Computed values

Calculations on the reaction Si2H6(g) → SiH3* + SiH3* (dissociative adsorption) at two top atoms that face each other across a trough (bare Si and bare Si) on Si(110) surface with all other surface sites capped by H (A = 1.25 nm² per surface cell) with transition-state theory on rev-vdW-DF2//r²SCAN+rVV10 (remark: r2SCAN+rVV10 missed its lab check on barriers; a barrierless path may exist) yield a log10(rate/s⁻¹) per free site from the gas at 1 Torr, 400 °C of 1.6, a log10(rate/s⁻¹) per free site from the gas at 1 Torr, 600 °C of 1.8, a log10(rate/s⁻¹) per free site from the gas at 1 Torr, 800 °C of 2.0, a log10(rate/s⁻¹) per free site from the gas at 1 Torr, 1000 °C of 2.2, a log10(k/s⁻¹) from the adsorbed state at 400 °C of 9.0 and a log10(k/s⁻¹) from the adsorbed state at 600 °C of 9.5. Calculations on the etch step (*O)3Si(NH2) + HCl(g) → (*O)3SiCl + NH3(g) (HCl replacing NH2) on α-cristobalite SiO2(101) with a surface NH2 density of 4.9 nm⁻² (simulation cell of 1.63 nm²) with transition-state theory on rev-vdW-DF2//r²SCAN+rVV10 (remark: r2SCAN+rVV10 missed its lab check on barriers; a higher saddle may lie on the way; a lower path may exist; the saddle covers only a later part of the step; the surface is metastable, as it has a lower form) yield a log10(r/s⁻¹) for barrier crossing per vacant site from the gas at 1 Torr and 25 °C of -9.1, a log10(r/s⁻¹) for barrier crossing per vacant site from the gas at 1 Torr and 250 °C of -4.0 and a log10(r/s⁻¹) for barrier crossing per vacant site from the gas at 1 Torr and 600 °C of -1.3. With transition-state theory on r²SCAN+rVV10, we obtain for the etch step CHF3(g) → CHF2 (on 1 P) + F (on 1 In) (CHF3 breaking its C-F bond) on clean InP(110) slab (surface area of 1.47 nm² per cell) (remark: not checked against measurements) a log10(rate/s⁻¹) per free site, from the gas at 1 Torr and 25 °C of -13.0, a log10(rate/s⁻¹) per free site, from the gas at 1 Torr and 250 °C of -6.7, a log10(rate/s⁻¹) per free site, from the gas at 1 Torr and 600 °C of -3.0, a log10(k/s⁻¹) from the adsorbed state at 25 °C of -8.2, a log10(k/s⁻¹) from the adsorbed state at 250 °C of 0.3 and a log10(k/s⁻¹) from the adsorbed state at 600 °C of 4.8. Calculations on the etch step (*N)SiF3 + HF(g) → *NH + SiF4(g) (HF breaking the last Si-N back bond, with a neighbouring group of the surface as the proton's relay; once the site has reacted with 2 HF) on β-Si3N4(0001) with OH and NH coverages of 6.0 and 6.0 nm⁻² (simulation cell of 1.50 nm²) with transition-state theory on RPBE//r²SCAN+rVV10 (remark: r2SCAN+rVV10 missed its lab check on barriers; a lower path may exist; the surface is metastable, as it has a lower form) yield a log10(r/s⁻¹) for barrier crossing per vacant site from the gas at 1 Torr and 25 °C of -27.6, a log10(r/s⁻¹) for barrier crossing per vacant site from the gas at 1 Torr and 250 °C of -14.9, a log10(r/s⁻¹) for barrier crossing per vacant site from the gas at 1 Torr and 600 °C of -8.1, a log10(k/s⁻¹) for barrier crossing from the adsorbed state at 25 °C of -21.9 and a log10(k/s⁻¹) for barrier crossing from the adsorbed state at 250 °C of -7.3.